Calculations on trigonal CaAl2C2 in P-3m1 with r2SCAN meta-GGA yield a net magnetic moment of 0.00 μB per atom. Calculations on trigonal VMoTe2Cl2 in P3m1 with r²SCAN+rVV10 yield a net magnetic moment of 0.00 μB per atom. With r²SCAN+rVV10, we obtain for trigonal Nb3TeI3Cl4 in P3m1 a net magnetic moment of 0.00 μB per atom. With r2SCAN meta-GGA, we obtain for VBO4 in I-4 a net magnetic moment of 0.00 μB per atom.